| formula | symmetry | system | method | remark | isotropic ⁹¹Zr hyperfine coupling a [MHz] |
|---|---|---|---|---|---|
| monoclinic ZrO2 | P21/c | Ru_Zr, charge -3, spin 1/2, about C1 symmetry, nucleus: Zr with 7 O at 2.12 to 2.30 Å and 1 Ru at 2.68 Å, 2.68 Å from the atom with the most spin | hybrid DFT (HSE06) | hardly checked against measurements for such a metal; this charge is never the stable one; the isotropic part is numerically unsure by about 3 MHz; the isotropic part lacks core polarization | 0.80 |